Calculated properties

Crystal, Symmetry, Case, Theory, Result
LaNiBN, P4/nmm, "(001) surface, no spin", r2SCAN, work function 2.11 eV
LaScSb, #139, (001) slab, r2SCAN, surface energy γ 0.65 J m-2
MgZn7Ti8N16, P1, -, r2SCANh, volume 12.0 Å3/atom
Hg8Zn7SnO16, #12, -, r2SCANh, volume 13.7 Å3/atom
LiMnB2O5, #14, neutral O vacancy (V_O), r2SCAN+U, vacancy-induced change in total magnetic moment 0.00 μB
Sr3B2S6, #15, -, r2SCAN+rVV10, G-modulus 24 GPa; Young modulus 60 GPa
BaSrCaMoO6, #216, -, "r2SCAN+rVV10, without spin-orbit coupling, averaged at 300 K, over all directions", average effective mass of holes 2.38 m_e
Mn3Al4, #71, -, r2SCAN, formation energy -0.18 eV per atom